Hf(NH3)CpCl adsorbed on Hf/N-terminated HfN(100); rev-vdW-DF2 (remark: the program warned about an electronic state); shortest bond from adsorbate Hf to surface N: 2.16 Å; shortest bond from adsorbate Hf to surface Hf: 3.07 Å; shortest bond from adsorbate C to surface Hf: 2.56 Å; shortest bond from adsorbate H to surface Hf: 2.30 Å; shortest bond from adsorbate Cl to surface Hf: 2.64 Å; longest Hf-C bond length within the adsorbate: 2.57 Å